DFT results

With r2SCAN meta-GGA, we obtain for In2GeO2 (P2/m) a formation enthalpy of -1.23 eV atom⁻¹.
With r2SCAN meta-GGA, we obtain for FrK2As (P63cm) a formation enthalpy of -0.40 eV atom⁻¹.
Calculations on CuGaO3 (R3c) with r2SCAN meta-GGA yield a formation enthalpy of -1.30 eV atom⁻¹.
With r2SCAN+U, we obtain for MgMnO4Sc (Imma) a V/N of 11.4 Å3/atom.
With r2SCAN meta-GGA, we obtain for AlInS3 (P61) a V/N of 23.8 Å3/atom.
Calculations on CuO5SbZr (Pc) with r2SCAN+rVV10 yield a net spin moment of 0.00 Bohr magnetons per atom.
Calculations on AgMg2AlSe4 (I-42m) with r2SCAN+rVV10 yield a shear elastic modulus of 17 GPa and a Young's modulus of 47 GPa.
Experiment gives Be2SiO4 (phenacite, R-3) a density of 2.96 g/cm³ (from X-ray cell). Calculations on Be2SiO4 (I-4) with r2SCAN meta-GGA yield a crystal density of 3.07 g/cm3 and a cohesive energy of 6.28 eV atom⁻¹.
Calculations on CFeO4Tl (Pbca) with r2SCAN+U yield a largest local moment of 3.88 μB, a magnetization of 0.00 T and a ferromagnetic stabilization energy relative to the lowest competing magnetic order of -155 meV per magnetic atom.
Calculations on LaNbSn2 (Pmma) with r2SCAN meta-GGA yield a V/N of 27.3 Å3/atom.
With r2SCAN+DMFT at 600 K with a fixed double counting, paramagnetic, we obtain for Fe2MnV4 (Cmmm) (double counting: fixed, bands: r2scan, kelvin: 600) a DMFT bandgap Eg in the PM phase of 0.0 eV, a largest PM-state long-lived site magnetic moment along one axis calculated with DMFT of 0.85 μB and a largest equal-time local moment ⟨m_z²⟩^(1/2) from dynamical mean-field theory (DMFT) of 1.90 μB.
With r2SCAN+rVV10, we obtain for BaO6PdSc2 (Cmcm) a V/N of 14.2 Å3/atom.
Calculations on HfIn3Pt2 (R3m) with r2SCAN meta-GGA yield a computed band gap Eg of 0.00 eV.
With r2SCAN+rVV10, we obtain for GaSbSi2 (Pm) a crystal density of 4.25 g/cm3, a decomposition energy (negative if stable) of 45 meV atom⁻¹, a cohesive energy of 3.92 eV atom⁻¹ and a Fermi-level density of states of 0.01 per eV per atom.
With r2SCAN+DMFT on the frontier bands at 600 K, paramagnetic, we obtain for NaSe2Ti (R-3m) (bands: r2scan, kelvin: 600) a paramagnetic gap from DMFT on the frontier bands of 0.0 eV and a persistent local magnetic moment along one axis in the paramagnetic state (frontier-band DMFT) of 0.7 μB.
With r2SCAN+rVV10, we obtain for CoCuNiS4Sn (P21) a formation enthalpy of -0.43 eV atom⁻¹.
Calculations on MgO5SiTe (P-1) with r2SCAN+rVV10 yield a formation enthalpy of -2.27 eV atom⁻¹.
Calculations on B3K2Na3 (P6/mmm) with r2SCAN meta-GGA yield a net spin moment of 0.00 Bohr magnetons per atom.
Calculations on Li5NbO4 (P-1) with r2SCAN meta-GGA yield a V/N of 9.5 Å3/atom.
Calculations on CaNiO2 (R-3m) with r2SCAN+U yield a crystal density of 4.88 g/cm3 and a decomposition energy (negative if stable) of 57 meV atom⁻¹.
With r2SCAN meta-GGA, we obtain for MoW5 (Cmmm) a formation enthalpy of 0.01 eV atom⁻¹.
Calculations on NbPt3Si (Cmcm) with r2SCAN meta-GGA yield a crystal density of 15.32 g/cm3, a decomposition energy (negative if stable) of 179 meV atom⁻¹, a cohesive energy of 6.24 eV atom⁻¹ and a Fermi-level density of states of 0.48 per eV per atom.
Calculations on a (0001)-oriented BSTi2 surface (P63/mmc) with GGA-PBEsol yield a surface energy σ of 1.91 J/m².
Calculations on AgInSe4Zn2 (I-4) with r2SCAN+rVV10 yield a shear elastic modulus of 20 GPa and a Young's modulus of 55 GPa.